We ran r2SCAN+rVV10 on SnPuCsTe3 [P21/m, No. 11] and found that its electron mass (along b) is 8.2 m_e.